| Compound | Symmetry | Method | Formation energy [eV/atom] |
|---|---|---|---|
| V3Rh3Pd2 | Pmmm | r2SCAN | -0.32 |
| LaFeSiN | P4/nmm | r2SCAN | -1.02 |
| U6Ni | I4/mcm | r2SCAN | -0.01 |
| La3Pt2Cu2Ge4 | Immm | r2SCAN | -0.84 |
| Ge2VBr6 | C2/m | r2SCAN+U+rVV10 | -0.76 |
| Mg8Ga3 | P-1 | r2SCAN | -0.13 |
| LaAg10Zn2 | Fmmm | r2SCAN | -0.11 |
| Ba6RhAu2 | P2_1/c | r2SCAN | -0.47 |
| Sr2CuAu3Zn4 | P-4m2 | r2SCAN | -0.46 |
| Ba4SrMg5 | P4/mmm | r2SCAN | -0.05 |
| SrNiSb | P-6m2 | r2SCAN+rVV10 | -0.72 |
| HfTiCo2Sb2 | Pm | r2SCAN | -0.67 |